First-principles data

RPBE ΔSCF on r2SCAN+rVV10 geometries run on 1 ML H(fcc)/Ru(0001), surface Ru atom (bonded to 3 H and 9 Ru, and to Si of the adsorbate; 0.1 Å above the adsorbate-free surface's top heavy atom) beside intact adsorbed SiH2(NEt2)2, at a coverage of 0.63/nm² (remark: its lab check passed, but had no case like this; at best metastable, as a reacted form is lower) finished: Ru 3d5/2 BE (vs. EF, one-point calibration to experiment) = 279.78 eV, binding energy offset of the ruthenium 3d5/2 photoemission peak from the substrate's own peak = -0.22 eV